Computed values

1. Ni1 O6 Sb2 (space group P321, no. 150): r2SCAN+U electron band mass 0.24 m_0
2. Cr1 Cs1 O4 Rb2 (space group I-42m, no. 121): r2SCAN+U electron band mass 2.90 m_0
3. Ni1 O6 Rh1 Sr3 (space group R-3c, no. 167): HSE06 hybrid DFT electron band mass 8.70 m_0
4. Nd1 Rb2 Se4 Y1 (space group P2/m, no. 10): r2SCAN+rVV10 electron band mass 0.56 m_0
5. Ba3 Ce1 In1 S6 (space group R-3c, no. 167): r2SCAN+rVV10 electron band mass 30.00 m_0
6. inverse spinel CoGa2O4 (space group Imma, no. 74): r2SCAN+U electron band mass 0.28 m_0
7. Ba6P2NBr3 (space group C2/m): r2SCAN+rVV10 electron band mass 0.60 m_0
8. Fr1 S4 Sb2 (space group P-1, no. 2): r2SCAN+rVV10 electron band mass 0.60 m_0
9. As1 Cs1 O4 Pb1 (space group P21/m, no. 11): r2SCAN meta-GGA electron band mass 0.87 m_0
10. As3 Ge2 Si1 (space group C2/m, no. 12): r2SCAN+rVV10 electron band mass 0.45 m_0
11. C12H11N5O6S (space group P-1): r2SCAN+rVV10 electron band mass 7.30 m_0
12. C2H2Cl2Cu2N3 (space group Pnna): r2SCAN+rVV10 electron band mass 6.10 m_0
13. Mg1 O10 P2 V2 (space group C2, no. 5): r2SCAN+U electron band mass 7.30 m_0
14. Ba2 K1 O5 Pa1 (space group Immm, no. 71): r2SCAN meta-GGA electron band mass 1.50 m_0
15. Al1 Cl1 O3 Sr2 (space group P4/nmm, no. 129): r2SCAN meta-GGA electron band mass 0.62 m_0
16. Ga1 Li2 Ni1 O4 (space group P2/m, no. 10): r2SCAN+U electron band mass 2.60 m_0
17. As1 Na1 O8 P2 (space group C2/m, no. 12): r2SCAN meta-GGA electron band mass 1.40 m_0
18. Magnéli phase V7O13: HSE06 hybrid DFT electron band mass 3.10 m_0
19. Ca1 Mg30 Mn1 O32 (space group P4/mmm, no. 123): r2SCAN+U electron band mass 0.37 m_0
20. Ca2 Cr1 Nb1 O6 (space group I4/m, no. 87): r2SCAN+U electron band mass 0.71 m_0
21. UBr3Cl (space group C2/m): r2SCAN+rVV10 electron band mass 3.80 m_0
22. Hg1 O1 Rb2 (space group Cm, no. 8): r2SCAN+rVV10 electron band mass 1.00 m_0
23. AuScSnS3 (space group Pnma): r2SCAN meta-GGA electron band mass 0.46 m_0
24. Ag3 Br4 Li1 (space group I-42m, no. 121): r2SCAN+rVV10 electron band mass 0.31 m_0